| Compound | Symmetry | Theory | Density of electronic states g(E) within roughly 0.2 eV on either side of the Fermi level [states/eV per atom] |
|---|---|---|---|
| monoclinic ZrSnSSe3 | Cm, #8 | r²SCAN+rVV10 | 0.151 |